DFT results

r²SCAN + a Boltzmann size-effect model gives LaCu$_2$Si$_2$ (I4/mmm) ((001) surface orientation, in-plane transport direction orthogonal to [100], no grain boundaries, purely diffuse surface scattering) (remark: not checked against measurements; its bulk resistivity comes from a calculation that missed its lab check) a resistivity of a 5 nm wide square wire at 295 K of 48.6 μΩ·cm, a resistivity of a 10 nm wide square wire at 295 K of 30.5 μΩ·cm and a resistivity of a 20 nm wide square wire at 295 K of 21.3 μΩ·cm.